First-principles data

compound, symmetry, theory, remark, orientation-averaged phonon thermal conductivity at 300 K [W/mK], lattice thermal conductivity κ⊥ (normal to c) at 300 K [W/mK], c-axis κ_lat at 300 K [W/mK], mean κ_lat of the monoisotopic crystal at T = 300 K [W/mK]
Ge3 Sn1, #164, PET-OMat-S (machine-learned potential), "metallic, and in good metals electrons carry most of the heat; the lattice part leaves out scattering by electrons, so may be too high", 17.56, 20.10, 12.47, 18.89